Simulation summary

According to r²SCAN+rVV10, the reaction SiHCl3(g) → SiCl3* + H* (dissociative adsorption; SiCl3 goes to the Ge atom and H to the Si atom) at neighbouring atoms of two dimers in one row (bare Si and bare Ge) on bare Si(001)-2×1 surface (2.36 nm² cell) (remark: the path was followed in a higher electronic state) has a d_Si-Ge (new bond, final state) of 2.36 angstrom and a d_H-Si (new bond, final state) of 1.49 angstrom.
According to r²SCAN+rVV10, the reaction SiH2(g) + H* → SiH3* (insertion in a surface bond) at a surface Ge atom on H-covered Ge(110) (1.36 nm² cell) has a d_Si-Ge (new bond, final state) of 2.39 angstrom and a d_Si-H (new bond, final state) of 1.48 angstrom.
At the r²SCAN+rVV10 level, the reaction SiH2Cl2(g) → SiHCl2* + H* (dissociative adsorption; SiHCl2 goes to the Ge atom and H to the Si atom) at the two atoms of one dimer (bare Si and bare Ge) on clean Si0.75Ge0.25(001)-2×1, strained to the lattice of Si (−1.0%) (2.36 nm² cell) (remark: one random arrangement of the alloy) shows a d_Si-Ge (new bond, final state) of 2.37 angstrom and a d_H-Si (new bond, final state) of 1.49 angstrom.